We ran DFT (r2SCAN) on an orthorhombic MoFeCsO5(210) slab [Pna21, no. 33] and found that its surface energy per unit area is 0.3 J/m^2. When a tetragonal AuAs3(112) slab [I-42d, no. 122] is calculated with r²SCAN+rVV10, the surface energy per unit area is 0.4 J/m^2. When a monoclinic NbFeCaSrO6(110) slab [C2/c, no. 15] is calculated with DFT (r2SCAN) (remark: may be polar), the surface energy per unit area is 1.2 J/m^2. When a rhombohedral NbTiLa2O3N3(01-15) slab [R3, no. 146] is calculated with DFT (r2SCAN), the surface energy per unit area is 1.5 J/m^2. We ran r²SCAN+rVV10 on a cubic Fe2Nb(311) slab [Fd-3m, no. 227] and found that its surface energy per unit area is 3.0 J/m^2. We ran DFT (r2SCAN) on the (110) surface of Sc6Ni8Rh8Si7 [Fm-3m] (no spin) and found that its surface energy per unit area is 2.0 J/m^2. We ran r²SCAN+rVV10 on a tetragonal Cd2PF(001) slab [I41/amd, no. 141] and found that its surface energy per unit area is 0.4 J/m^2. When the (011) surface of NaCuHfS3 [Cmcm] is calculated with DFT (r2SCAN), the surface energy per unit area is 0.5 J/m^2.